DFT results

Crystal & Space group & Case & measured & Theory & Remark & Result \\
\hline
Al2AsP & P-4m2 & - & - & rSCAN & - & V/N 21.6 Å^3/atom \\
HfSiO4 & F-43m & - & HfSiO4 (phase not stated): electronic permittivity 3.8 & PBE & - & lowest zone-center optical phonon frequency (negative if imaginary) 51.91 cm^-1; mean high-frequency relative permittivity 2.233 \\
AuScSe2 & P3m1 & - & - & PBE & doubtful: it includes the strain energy of another functional's geometry & E_form -0.91 eV/atom \\
Pt2Mo-type VNi2 & Immm & -1% uniaxial strain along [100] & - & r2SCAN & - & DOS near EF (about ±0.2 eV) 0.798 states/eV per atom; average vF 3.744 10⁵ m/s; elastic strain energy 0.744 meV per atom; axial stress under uniaxial loading (tensile positive) -2.236 GPa \\